Crystal & Case & Method & Remark & Smallest-magnitude principal value of the ¹⁷O hyperfine tensor [MHz] & Principal component of A(¹⁷O) with the second-largest magnitude [MHz] & ¹⁷O HFC principal value A$_{ii}$ (greatest in magnitude) [MHz] & Core-polarisation term of the isotropic ¹⁷O HFCC [MHz] \\
\hline
monoclinic HfO$_{2}$ & S–F defect pair (S$_{\mathrm{O}}$–F$_{\mathrm{i}}$), charge 0, spin 1/2, on the O site with 3 Hf at a mean 2.08 Å, about C1 symmetry, nucleus: O with 4 Hf at 2.16 to 2.31 Å, 2.94 Å from the atom with the most spin & HSE06 hybrid DFT & this charge is never the stable one & -6.90 & -6.98 & -16.1 & 2.27 \\